Relaxed structures from a DFT study of Cl substituting for Si at the coincidence interface of C54 TiSi2(001) with N-terminated TiN(111)

They can include metastable forms and reference structures, such as a clean host or a free molecule. Learned potentials proposed many of the starting structures, and made any amorphous part.

A periodic cell (ClN76Si79Ti97), relaxed in r2SCAN with the first 59 atoms held:
253
Lattice="11.873 4.1324 0 2.3153 12.3972 0 0.3063 0.0938 21.0042" pbc="T T T"
Ti 1.578 0.713 17.341
Ti 7.681 5.336 17.333
Ti 9.275 7.725 17.336
Ti 6.421 7.929 17.324
Ti 3.5 8.15 17.324
Ti 5.175 10.5 17.3
Ti 6.746 12.921 17.267
Ti 6.043 2.951 17.36
Ti 3.167 3.127 17.389
Ti 10.599 5.1 17.385
Ti 4.798 5.538 17.368
Ti 1.856 5.755 17.435
Ti 12.162 7.48 17.368
Ti 10.864 10.109 17.398
Ti 7.993 10.312 17.367
Ti 2.295 10.737 17.427
Ti 12.488 12.507 17.434
Ti 9.603 12.75 17.401
Ti 11.27 15.127 17.386
N 4.554 2.164 18.408
N 10.671 6.753 18.432
N 7.794 7.007 18.414
N 2.052 7.411 18.446
N 1.678 2.338 18.463
N 6.182 4.607 18.523
N 6.521 9.55 18.486
N 5.36 12.186 18.52
N 9.073 4.479 18.644
N 9.327 9.389 18.632
N 3.772 9.729 18.599
N 10.901 11.841 18.568
N 8.017 12.063 18.587
N 9.78 14.42 18.577
N 14.333 16.489 18.624
N 12.162 9.112 18.674
N 12.675 14.261 18.685
N 3.288 4.793 19.037
N 4.884 7.175 19.005
Ti 4.228 11.303 19.947
Si 6.691 12.444 19.869
Si 4.202 8.616 19.964
Ti 9.151 11.1 19.983
Si 9.044 5.598 20.117
Ti 6.818 7.095 20.14
Ti 11.35 15.359 20.13
Si 1.913 1.937 20.195
Ti 4.386 2.995 20.168
Si 6.701 4.378 20.225
Si 4.327 5.831 20.167
Ti 11.506 7.205 20.189
Si 9.211 8.439 20.199
Si 6.61 9.917 20.213
Si 9.079 14.273 20.209
Si 11.72 4.642 20.271
Ti 1.909 7.104 20.342
Si 11.635 9.757 20.302
Si 11.436 12.152 20.262
Si 13.279 13.705 20.264
Si 2.072 4.324 20.4
Ti 2.781 9.049 1.197
Ti 7.579 9.052 1.234
Si 7.548 11.812 1.212
Ti 5.233 13.239 1.166
Ti 9.965 4.922 1.258
Ti 5.218 4.974 1.299
Si 5.183 7.695 1.291
Si 9.964 10.433 1.333
Si 5.199 10.564 1.263
Si 2.747 11.756 1.262
Ti 9.932 13.19 1.274
Si 12.335 14.663 1.335
Si 0.54 2.25 1.404
Si 5.267 2.243 1.403
Si 7.54 3.533 1.37
Si 2.879 3.578 1.4
Si 2.913 6.304 1.365
Si 7.667 6.336 1.351
Si 9.946 7.646 1.361
Ti 12.388 9.081 1.447
Si 12.275 11.754 1.502
Si 7.612 10.477 3.345
Ti 0.477 0.783 3.424
Si 2.89 2.183 3.442
Si 9.976 6.317 3.408
Si 2.778 7.678 3.429
Si 7.561 7.671 3.412
Ti 5.191 9.101 3.379
Si 2.861 10.479 3.408
Si 5.134 11.85 3.355
Si 5.141 3.552 3.508
Si 9.9 3.568 3.472
Ti 7.573 4.941 3.512
Ti 2.814 4.952 3.526
Si 5.234 6.369 3.463
Si 12.298 7.66 3.509
Ti 9.98 9.058 3.459
Si 9.946 11.779 3.475
Ti 7.546 13.193 3.459
Ti 12.294 13.243 3.486
Si 9.937 14.614 3.502
Si 12.369 10.482 3.573
Si 11.021 5.612 5.459
Si 6.433 8.413 5.494
Si 1.806 8.589 5.518
Si 4.006 9.801 5.522
Si 8.736 9.781 5.501
Ti 6.403 11.191 5.464
Si 4.057 12.545 5.545
Si 3.944 1.477 5.609
Ti 1.643 2.813 5.61
Si 1.419 5.376 5.634
Si 6.286 5.576 5.624
Ti 8.732 6.959 5.564
Ti 4.013 7.097 5.62
Si 11.108 8.254 5.628
Si 8.797 12.523 5.588
Ti 13.496 15.284 5.609
Ti 6.325 2.863 5.714
Si 8.814 4.246 5.653
Si 3.946 4.296 5.731
Ti 11.135 11.048 5.729
Si 11.087 13.849 5.652
Si 1.651 7.115 7.378
Si 8.523 8.473 7.527
Si 6.374 9.755 7.505
Ti 6.34 7.057 7.698
Ti 8.729 11.044 7.697
Ti 3.989 11.21 7.654
Si 4.624 2.856 7.797
Si 2.23 3.995 7.801
Si 8.639 5.542 7.809
Si 3.805 5.991 7.821
Si 4.311 8.627 7.849
Si 11.041 12.551 7.771
Si 8.826 13.719 7.817
Si 13.415 13.881 7.825
Ti 11.07 15.231 7.826
Si 2.373 1.455 7.919
Si 11.147 3.887 7.852
Si 6.541 4.435 7.886
Si 6.409 12.149 7.888
Cl 11.451 6.554 8.207
Si 11.409 10.184 8.334
Si 8.13 7.05 9.543
Si 9.536 9.327 9.51
Si 3.236 9.758 9.574
Ti 1.915 5.789 9.825
Si 7.4 10.851 9.828
Si 5.766 8.205 9.853
Si 3.911 12.28 9.929
Ti 12.559 12.53 9.917
Ti 6.116 2.906 10.005
Ti 3.215 3.033 9.988
Ti 10.507 5.13 9.985
Ti 4.979 5.531 10.003
Ti 9.685 12.625 9.996
Ti 12.182 7.578 10.101
Si 11.322 15.131 10.28
N 6.54 9.56 10.782
N 12.032 4.214 11.037
N 3.358 4.832 11.027
N 4.598 2.205 11.143
N 5.009 7.235 11.123
N 2.012 7.419 11.088
N 8.104 11.903 11.097
N 1.688 2.48 11.173
N 9.127 4.278 11.196
N 6.236 4.568 11.168
N 10.726 6.768 11.176
N 7.858 6.976 11.241
N 12.353 9.167 11.183
N 9.419 9.374 11.241
N 11.032 11.813 11.188
N 5.147 12.214 11.182
N 12.551 14.192 11.198
N 9.839 14.373 11.157
N 3.605 9.793 11.27
Ti 3.078 1.497 12.325
Ti 3.371 6.513 12.262
Ti 2.103 9.039 12.346
Ti 12.353 10.815 12.321
Ti 6.572 11.316 12.336
Ti 8.213 13.643 12.33
Ti 7.541 3.679 12.409
Ti 4.684 3.908 12.406
Ti 1.899 4.146 12.396
Ti 12.135 5.848 12.397
Ti 9.261 6.027 12.355
Ti 6.351 6.217 12.39
Ti 10.829 8.426 12.372
Ti 7.933 8.643 12.365
Ti 4.989 8.865 12.4
Ti 9.549 11.032 12.38
Ti 3.721 11.47 12.429
Ti 11.104 13.419 12.482
Ti 12.835 15.798 12.46
N 1.58 0.759 13.648
N 6.064 2.923 13.623
N 3.188 3.152 13.641
N 10.603 5.098 13.629
N 7.715 5.309 13.638
N 4.793 5.554 13.614
N 1.921 5.785 13.629
N 12.209 7.518 13.635
N 9.303 7.709 13.614
N 6.412 7.926 13.595
N 3.517 8.134 13.604
N 8.006 10.316 13.581
N 5.137 10.528 13.604
N 9.614 12.707 13.642
N 6.745 12.931 13.603
N 10.907 10.1 13.651
N 2.264 10.715 13.665
N 12.509 12.483 13.653
N 11.282 15.107 13.675
Ti 4.564 2.22 14.845
Ti 7.773 6.979 14.844
Ti 4.922 7.189 14.841
Ti 6.52 9.585 14.85
Ti 8.146 11.96 14.836
Ti 5.246 12.185 14.834
Ti 1.681 2.438 14.894
Ti 11.934 4.154 14.92
Ti 9.084 4.374 14.883
Ti 6.182 4.588 14.92
Ti 3.313 4.827 14.899
Ti 10.674 6.76 14.881
Ti 2.035 7.403 14.915
Ti 12.292 9.166 14.898
Ti 9.4 9.389 14.864
Ti 3.637 9.821 14.867
Ti 11.021 11.768 14.936
Ti 12.66 14.158 14.919
Ti 9.771 14.385 14.89
N 3.064 1.487 16.081
N 7.577 3.648 16.125
N 4.669 3.877 16.128
N 1.802 4.102 16.14
N 12.07 5.821 16.119
N 9.186 6.045 16.121
N 6.274 6.251 16.114
N 3.405 6.469 16.149
N 10.788 8.456 16.114
N 7.892 8.651 16.082
N 5.023 8.843 16.075
N 9.5 11.056 16.149
N 6.643 11.248 16.053
N 3.771 11.459 16.128
N 8.261 13.668 16.083
N 2.138 9.074 16.155
N 12.399 10.829 16.171
N 11.132 13.449 16.159
N 12.774 15.819 16.158

A periodic cell (ClN76Si79Ti97), relaxed in r2SCAN with the first 59 atoms held:
253
Lattice="11.873 4.1324 0 2.3153 12.3972 0 0.3063 0.0938 21.0042" pbc="T T T"
Ti 1.578 0.713 17.341
Ti 7.681 5.336 17.333
Ti 9.275 7.725 17.336
Ti 6.421 7.929 17.324
Ti 3.5 8.15 17.324
Ti 5.175 10.5 17.3
Ti 6.746 12.921 17.267
Ti 6.043 2.951 17.36
Ti 3.167 3.127 17.389
Ti 10.599 5.1 17.385
Ti 4.798 5.538 17.368
Ti 1.856 5.755 17.435
Ti 12.162 7.48 17.368
Ti 10.864 10.109 17.398
Ti 7.993 10.312 17.367
Ti 2.295 10.737 17.427
Ti 12.488 12.507 17.434
Ti 9.603 12.75 17.401
Ti 11.27 15.127 17.386
N 4.554 2.164 18.408
N 10.671 6.753 18.432
N 7.794 7.007 18.414
N 2.052 7.411 18.446
N 1.678 2.338 18.463
N 6.182 4.607 18.523
N 6.521 9.55 18.486
N 5.36 12.186 18.52
N 9.073 4.479 18.644
N 9.327 9.389 18.632
N 3.772 9.729 18.599
N 10.901 11.841 18.568
N 8.017 12.063 18.587
N 9.78 14.42 18.577
N 14.333 16.489 18.624
N 12.162 9.112 18.674
N 12.675 14.261 18.685
N 3.288 4.793 19.037
N 4.884 7.175 19.005
Ti 4.228 11.303 19.947
Si 6.691 12.444 19.869
Si 4.202 8.616 19.964
Ti 9.151 11.1 19.983
Si 9.044 5.598 20.117
Ti 6.818 7.095 20.14
Ti 11.35 15.359 20.13
Si 1.913 1.937 20.195
Ti 4.386 2.995 20.168
Si 6.701 4.378 20.225
Si 4.327 5.831 20.167
Ti 11.506 7.205 20.189
Si 9.211 8.439 20.199
Si 6.61 9.917 20.213
Si 9.079 14.273 20.209
Si 11.72 4.642 20.271
Ti 1.909 7.104 20.342
Si 11.635 9.757 20.302
Si 11.436 12.152 20.262
Si 13.279 13.705 20.264
Si 2.072 4.324 20.4
Ti 2.774 9.033 1.183
Ti 7.572 9.033 1.245
Si 7.546 11.79 1.217
Ti 5.226 13.227 1.166
Ti 9.964 4.926 1.286
Ti 5.214 4.955 1.292
Si 5.18 7.677 1.273
Si 9.961 10.398 1.346
Si 5.193 10.554 1.252
Si 2.755 11.771 1.251
Ti 9.927 13.169 1.269
Si 12.324 14.661 1.323
Si 0.544 2.247 1.416
Si 5.261 2.207 1.391
Si 7.534 3.516 1.359
Si 2.871 3.555 1.396
Si 2.905 6.283 1.35
Si 7.671 6.33 1.362
Si 9.93 7.622 1.391
Ti 12.379 9.056 1.46
Si 12.263 11.717 1.496
Ti 5.209 9.084 3.341
Si 2.8 10.459 3.347
Si 5.131 11.838 3.344
Ti 0.472 0.772 3.436
Si 2.879 2.168 3.442
Si 5.256 6.352 3.437
Si 2.796 7.673 3.404
Si 7.633 10.451 3.353
Si 5.171 3.517 3.477
Si 9.884 3.535 3.476
Ti 2.83 4.931 3.503
Ti 7.577 4.915 3.497
Si 9.989 6.315 3.505
Si 7.579 7.639 3.456
Ti 9.973 9.035 3.506
Si 9.946 11.754 3.489
Ti 7.543 13.17 3.463
Ti 12.277 13.225 3.451
Si 9.94 14.585 3.482
Si 12.279 7.641 3.554
Si 12.37 10.461 3.578
Si 3.997 9.882 5.363
Ti 6.409 11.166 5.442
Si 6.394 8.41 5.488
Si 1.748 8.531 5.455
Si 4.06 12.515 5.521
Si 3.936 1.448 5.621
Ti 1.598 2.767 5.639
Si 3.997 4.149 5.623
Si 8.791 4.222 5.634
Si 1.561 5.423 5.637
Si 11.113 5.422 5.566
Si 6.282 5.521 5.593
Ti 3.957 6.947 5.58
Si 8.738 9.76 5.582
Si 8.799 12.5 5.602
Si 11.089 13.833 5.643
Ti 13.485 15.226 5.595
Ti 6.366 2.831 5.692
Ti 8.762 6.971 5.705
Si 11.155 8.464 5.681
Ti 11.181 11.07 5.744
Si 1.837 7.183 7.432
Si 4.055 8.645 7.376
Si 11.083 6.824 7.495
Si 6.269 9.8 7.538
Ti 6.281 6.993 7.618
Ti 4.035 11.171 7.637
Si 3.694 5.423 7.738
Si 8.311 8.526 7.73
Si 4.66 2.862 7.786
Si 11.236 4.084 7.753
Si 8.754 5.486 7.832
Ti 8.705 11.062 7.761
Si 6.43 12.216 7.787
Si 11.042 12.583 7.78
Si 8.829 13.731 7.825
Si 13.465 13.908 7.828
Ti 11.109 15.232 7.815
Si 2.34 1.491 7.913
Si 1.616 3.97 7.879
Si 6.594 4.409 7.873
Si 11.487 10.254 8.314
Cl 4.773 7.843 9.261
Si 9.67 9.281 9.508
Si 7.998 6.926 9.553
Si 3.17 10.072 9.617
Ti 1.865 5.797 9.842
Ti 3.175 3.121 9.947
Ti 10.461 5.131 9.938
Si 3.956 12.446 9.919
Ti 12.559 12.543 9.908
Ti 6.096 2.933 10.023
Ti 4.939 5.608 10.032
Ti 12.076 7.607 9.972
Si 7.454 10.784 9.961
Ti 9.685 12.651 10.007
Si 11.333 15.142 10.275
N 12.035 4.224 10.993
N 4.573 2.243 11.116
N 1.664 2.495 11.13
N 3.327 4.853 11.051
N 10.691 6.747 11.13
N 2.004 7.421 11.108
N 6.62 9.715 11.086
N 8.14 11.965 11.133
N 9.12 4.29 11.2
N 6.211 4.587 11.174
N 7.841 6.99 11.248
N 12.32 9.16 11.151
N 9.418 9.397 11.222
N 3.619 9.791 11.234
N 11.033 11.833 11.182
N 5.165 12.25 11.178
N 12.559 14.203 11.204
N 9.842 14.401 11.153
N 4.96 7.091 11.437
Ti 3.08 1.532 12.305
Ti 9.261 6.036 12.344
Ti 3.348 6.509 12.327
Ti 10.818 8.414 12.347
Ti 7.912 8.679 12.327
Ti 5.069 8.857 12.269
Ti 12.336 10.817 12.313
Ti 8.202 13.682 12.336
Ti 7.542 3.686 12.418
Ti 4.663 3.919 12.413
Ti 1.86 4.134 12.373
Ti 12.133 5.862 12.351
Ti 6.341 6.22 12.412
Ti 2.117 9.039 12.357
Ti 9.561 11.051 12.393
Ti 6.589 11.348 12.353
Ti 3.738 11.491 12.409
Ti 11.108 13.438 12.485
Ti 12.84 15.813 12.452
N 1.574 0.768 13.629
N 6.063 2.941 13.63
N 3.174 3.162 13.639
N 10.604 5.106 13.617
N 1.901 5.771 13.647
N 12.195 7.516 13.619
N 9.306 7.713 13.61
N 6.423 7.94 13.6
N 3.522 8.146 13.603
N 10.905 10.097 13.649
N 8.022 10.333 13.597
N 5.143 10.53 13.582
N 12.509 12.485 13.648
N 9.617 12.724 13.643
N 6.745 12.967 13.614
N 7.721 5.311 13.657
N 4.791 5.533 13.67
N 2.276 10.724 13.651
N 11.287 15.117 13.674
Ti 4.563 2.228 14.843
Ti 4.915 7.197 14.849
Ti 6.521 9.602 14.845
Ti 5.25 12.204 14.834
Ti 1.676 2.436 14.877
Ti 11.936 4.155 14.909
Ti 9.09 4.372 14.889
Ti 6.188 4.588 14.939
Ti 3.297 4.823 14.916
Ti 10.675 6.759 14.872
Ti 7.789 6.981 14.856
Ti 2.023 7.403 14.924
Ti 12.283 9.166 14.893
Ti 9.408 9.388 14.873
Ti 3.645 9.822 14.853
Ti 11.024 11.775 14.936
Ti 8.153 11.984 14.851
Ti 12.667 14.165 14.911
Ti 9.775 14.39 14.891
N 3.06 1.495 16.083
N 7.582 3.648 16.13
N 4.666 3.884 16.134
N 1.794 4.097 16.14
N 12.072 5.817 16.116
N 9.192 6.044 16.125
N 6.276 6.256 16.115
N 10.785 8.452 16.115
N 7.891 8.655 16.08
N 5.026 8.85 16.073
N 2.141 9.077 16.15
N 9.502 11.06 16.147
N 6.644 11.257 16.052
N 3.774 11.462 16.119
N 8.262 13.677 16.088
N 3.401 6.471 16.151
N 12.394 10.827 16.174
N 11.136 13.452 16.158
N 12.781 15.818 16.16

A periodic cell (ClN76Si79Ti97), relaxed in r2SCAN with the first 59 atoms held:
253
Lattice="11.873 4.1324 0 2.3153 12.3972 0 0.3063 0.0938 21.0042" pbc="T T T"
Ti 1.578 0.713 17.341
Ti 7.681 5.336 17.333
Ti 9.275 7.725 17.336
Ti 6.421 7.929 17.324
Ti 3.5 8.15 17.324
Ti 5.175 10.5 17.3
Ti 6.746 12.921 17.267
Ti 6.043 2.951 17.36
Ti 3.167 3.127 17.389
Ti 10.599 5.1 17.385
Ti 4.798 5.538 17.368
Ti 1.856 5.755 17.435
Ti 12.162 7.48 17.368
Ti 10.864 10.109 17.398
Ti 7.993 10.312 17.367
Ti 2.295 10.737 17.427
Ti 12.488 12.507 17.434
Ti 9.603 12.75 17.401
Ti 11.27 15.127 17.386
N 4.554 2.164 18.408
N 10.671 6.753 18.432
N 7.794 7.007 18.414
N 2.052 7.411 18.446
N 1.678 2.338 18.463
N 6.182 4.607 18.523
N 6.521 9.55 18.486
N 5.36 12.186 18.52
N 9.073 4.479 18.644
N 9.327 9.389 18.632
N 3.772 9.729 18.599
N 10.901 11.841 18.568
N 8.017 12.063 18.587
N 9.78 14.42 18.577
N 14.333 16.489 18.624
N 12.162 9.112 18.674
N 12.675 14.261 18.685
N 3.288 4.793 19.037
N 4.884 7.175 19.005
Ti 4.228 11.303 19.947
Si 6.691 12.444 19.869
Si 4.202 8.616 19.964
Ti 9.151 11.1 19.983
Si 9.044 5.598 20.117
Ti 6.818 7.095 20.14
Ti 11.35 15.359 20.13
Si 1.913 1.937 20.195
Ti 4.386 2.995 20.168
Si 6.701 4.378 20.225
Si 4.327 5.831 20.167
Ti 11.506 7.205 20.189
Si 9.211 8.439 20.199
Si 6.61 9.917 20.213
Si 9.079 14.273 20.209
Si 11.72 4.642 20.271
Ti 1.909 7.104 20.342
Si 11.635 9.757 20.302
Si 11.436 12.152 20.262
Si 13.279 13.705 20.264
Si 2.072 4.324 20.4
Ti 2.792 9.057 1.196
Si 7.553 11.807 1.227
Ti 5.238 13.238 1.171
Ti 9.974 4.939 1.28
Ti 5.227 4.988 1.3
Si 5.195 7.708 1.297
Ti 7.588 9.066 1.26
Si 9.977 10.433 1.345
Si 5.211 10.568 1.27
Si 2.754 11.766 1.271
Ti 9.933 13.193 1.273
Si 12.341 14.67 1.331
Si 5.265 2.244 1.402
Si 0.544 2.259 1.408
Si 7.543 3.538 1.365
Si 2.893 3.599 1.39
Si 2.924 6.323 1.359
Si 7.678 6.351 1.358
Si 9.939 7.651 1.381
Ti 12.395 9.084 1.457
Si 12.278 11.758 1.501
Ti 0.492 0.791 3.443
Si 2.839 2.202 3.392
Si 2.81 7.694 3.43
Si 7.593 7.666 3.442
Ti 5.218 9.108 3.394
Si 2.891 10.472 3.406
Si 7.629 10.492 3.406
Si 5.164 11.846 3.384
Si 5.163 3.566 3.497
Si 9.903 3.558 3.475
Ti 7.58 4.943 3.501
Ti 2.837 4.973 3.512
Si 10.007 6.336 3.468
Si 5.259 6.391 3.462
Si 12.296 7.668 3.535
Ti 9.984 9.066 3.491
Si 9.934 11.788 3.493
Ti 7.551 13.2 3.467
Ti 12.305 13.25 3.483
Si 9.94 14.614 3.49
Si 12.388 10.499 3.576
Si 3.914 1.648 5.468
Si 11.088 5.46 5.535
Si 6.456 8.386 5.495
Si 1.817 8.589 5.505
Si 4.04 9.816 5.536
Si 4.095 12.585 5.524
Ti 1.603 2.846 5.646
Si 8.796 4.232 5.627
Si 1.561 5.481 5.639
Si 6.318 5.593 5.62
Ti 8.811 6.971 5.647
Ti 4.028 7.094 5.645
Si 11.215 8.523 5.634
Si 8.784 9.798 5.579
Ti 6.425 11.248 5.568
Si 8.814 12.567 5.63
Si 11.097 13.874 5.643
Ti 13.524 15.256 5.581
Ti 6.345 2.898 5.711
Si 4.023 4.332 5.676
Ti 11.171 11.125 5.726
Si 10.936 6.96 7.448
Si 1.811 7.205 7.421
Si 6.448 9.647 7.54
Si 8.506 8.47 7.638
Ti 4.075 11.257 7.644
Si 11.184 4.078 7.701
Ti 6.375 7.04 7.709
Ti 8.659 11.061 7.746
Si 4.597 3.172 7.84
Si 8.795 5.5 7.822
Si 3.866 5.828 7.787
Si 11.008 12.63 7.763
Si 8.841 13.845 7.835
Ti 11.129 15.247 7.831
Si 2.032 3.937 7.878
Si 6.65 4.431 7.908
Si 4.329 8.621 7.854
Cl 6.333 12.381 7.932
Si 13.479 13.983 7.852
Si 1.169 1.541 8.154
Si 11.509 10.372 8.308
Si 9.917 9 9.428
Si 8.045 6.905 9.557
Si 3.311 9.8 9.57
Ti 1.899 5.795 9.827
Ti 10.516 5.128 9.919
Ti 12.1 7.567 9.875
Si 5.75 8.193 9.868
Ti 12.557 12.547 9.909
Ti 6.092 2.91 10.027
Ti 3.177 3.059 10.02
Ti 4.987 5.512 9.983
Si 3.902 12.291 9.991
Ti 9.672 12.681 9.991
Si 7.926 10.441 10.153
Si 11.336 15.147 10.284
N 6.546 9.498 10.869
N 12.024 4.185 11.046
N 3.344 4.821 11.025
N 9.265 9.446 11.031
N 4.582 2.205 11.139
N 10.708 6.737 11.106
N 4.995 7.221 11.13
N 2.01 7.425 11.08
N 12.334 9.157 11.129
N 8.132 11.904 11.148
N 1.689 2.476 11.187
N 9.131 4.285 11.205
N 6.226 4.561 11.182
N 11.03 11.83 11.171
N 5.153 12.202 11.194
N 12.556 14.195 11.205
N 9.842 14.393 11.163
N 7.85 6.956 11.252
N 3.612 9.794 11.276
Ti 3.082 1.489 12.332
Ti 12.136 5.863 12.344
Ti 9.265 6.017 12.332
Ti 3.362 6.502 12.259
Ti 10.826 8.413 12.308
Ti 2.105 9.037 12.346
Ti 12.344 10.809 12.294
Ti 6.564 11.321 12.319
Ti 8.214 13.633 12.335
Ti 7.543 3.675 12.419
Ti 4.671 3.905 12.414
Ti 1.853 4.136 12.357
Ti 6.339 6.2 12.396
Ti 7.907 8.611 12.398
Ti 4.996 8.865 12.405
Ti 9.58 11.046 12.383
Ti 3.72 11.462 12.459
Ti 11.109 13.423 12.484
Ti 12.84 15.804 12.454
N 1.568 0.765 13.641
N 6.061 2.92 13.624
N 3.172 3.156 13.633
N 10.606 5.1 13.615
N 7.718 5.308 13.64
N 4.783 5.548 13.618
N 1.914 5.777 13.614
N 12.186 7.524 13.594
N 9.31 7.705 13.594
N 6.41 7.913 13.606
N 3.514 8.126 13.603
N 10.905 10.085 13.629
N 8.013 10.308 13.573
N 5.144 10.523 13.606
N 12.509 12.473 13.646
N 9.618 12.704 13.643
N 6.74 12.929 13.603
N 2.26 10.71 13.669
N 11.282 15.107 13.677
Ti 7.785 6.975 14.842
Ti 4.922 7.185 14.841
Ti 8.141 11.952 14.826
Ti 5.244 12.182 14.838
Ti 4.561 2.219 14.85
Ti 1.673 2.438 14.876
Ti 11.931 4.155 14.921
Ti 9.081 4.369 14.886
Ti 6.181 4.585 14.923
Ti 3.308 4.824 14.901
Ti 10.668 6.763 14.861
Ti 2.033 7.399 14.915
Ti 12.282 9.17 14.87
Ti 9.403 9.383 14.86
Ti 6.52 9.584 14.852
Ti 3.637 9.816 14.87
Ti 11.021 11.761 14.928
Ti 12.661 14.154 14.916
Ti 9.769 14.381 14.894
N 3.055 1.489 16.077
N 7.576 3.644 16.126
N 4.667 3.877 16.128
N 1.795 4.101 16.133
N 12.066 5.822 16.114
N 9.189 6.043 16.121
N 6.277 6.25 16.113
N 3.405 6.468 16.147
N 10.789 8.454 16.108
N 7.894 8.65 16.079
N 5.024 8.841 16.076
N 9.5 11.054 16.145
N 6.644 11.248 16.054
N 3.77 11.459 16.129
N 8.259 13.664 16.082
N 2.136 9.072 16.155
N 12.397 10.825 16.168
N 11.133 13.444 16.157
N 12.774 15.817 16.157
